[DFT (PBEsol)] yttrium scandium tin nitride (Y₂Sc₂Sn₂N) (I4/mmm, No. 139): second-order elastic constant C33 = 166.9 GPa, second-order elastic constant C44 = 30.93 GPa, Poisson's ratio (Voigt–Reuss–Hill average) = 0.259, polycrystalline longitudinal sound velocity = 5.209 km s⁻¹, S-wave velocity of the polycrystalline material = 2.972 km s⁻¹, elastic Debye temperature θ_D = 353.3 K